Computed values

Compound	Theory	ΔV per solute atom [Å3]
Ta in the Al matrix (T = 700 K)	DFT (r2SCAN)	1.89